Calculated properties

| Formula | Symmetry | Case | Method | Remark | Result | experiment |
|---|---|---|---|---|---|---|
| C on S's site in free-standing monolayer SnS (puckered) | - | - | dielectric-dependent range-separated hybrid r2SCAN | such values missed their lab check | transition level above valence band (+1/0) 0.82 eV; transition level below conduction band (+1/0) 2.26 eV; transition level relative to the vacuum level (+1/0) -4.85 eV; transition level above valence band (0/-1) 1.76 eV; transition level below conduction band (0/-1) 1.33 eV; transition level relative to the vacuum level (0/-1) -3.92 eV | - |
| tungsten ad-atom on a single freestanding sheet of 2H-phase WTe₂ | - | - | r2SCAN+rVV10 | the same atoms are lower as another defect; such values missed their lab check | transition level above valence band (+1/0) 0.17 eV; transition level below conduction band (+1/0) 1.00 eV; transition level relative to the vacuum level (+1/0) -4.71 eV | - |
| hafnia | P4₂/nmc | N dopant on an O site (N_O) | G0W0@r2SCAN + r2SCAN relaxation energies | an unsure finite-size correction; a charge may not be stable; the host's gap may be too narrow; not converged with the cell's size; not checked against measurements | transition level above valence band (+5/+4) 1.80 eV | - |
| beta-silicon nitride | - | Y dopant on a Si site (Y_Si), ground-state structure at each charge state q | HSE06 hybrid DFT | not checked against measurements | transition level above valence band (0/-1) 0.65 eV; pressure coefficient of the transition level's height above the valence band (0/-1) 0 meV/GPa; pressure coefficient of the transition level's depth below the conduction band (0/-1) 13 meV/GPa | - |
| Se-adatom defect on free-standing monolayer GeSe in the puckered phase | - | - | dielectric-dependent range-separated hybrid r2SCAN | one charge is never the lowest in HSE06 (negative U); a charge is only barely stable; such values missed their lab check | transition level above valence band (0/-1) 1.97 eV; transition level below conduction band (0/-1) 0.68 eV; transition level relative to the vacuum level (0/-1) -3.54 eV | - |
| Al₇ScN₈ | Cm | Mo interstitial defect (Moᵢ), ordered phase of the alloy | DD-RSH-CAM | a lower state may be missing; less sure for a partly filled d or f shell; an unsure finite-size correction; this method missed its lab check | transition level above valence band (+5/+3) 1.35 eV; transition level below conduction band (+5/+3) 4.66 eV | - |
| germanium | - | substitutional Fe atom (Fe_Ge) | DD-RSH-CAM | an unsure finite-size correction; spin-orbit coupling matters here, and is left out; may be too deep; less sure for a partly filled d or f shell; a charge may not be stable; this method missed its lab check | transition level above valence band (-1/-2) 0.64 eV; transition level below conduction band (-1/-2) 0.07 eV | Ge (Fd-3m): defect level above the valence band = 0.34 eV (for Fe, double acceptor, first ionization), defect level below the conduction band = 0.27 eV (for Fe, double acceptor, A2- state, resistivity) |
| aluminum nitride | - | O dopant on a N site complexed with a Li dopant on an Al site (O_N–Li_Al), ground-state structure at each charge state q | DD-r2SCAN | not checked against measurements | transition level above valence band (0/-1) 1.76 eV; pressure coefficient of the transition level's height above the valence band (0/-1) -2 meV/GPa; pressure coefficient of the transition level's depth below the conduction band (0/-1) 46 meV/GPa | - |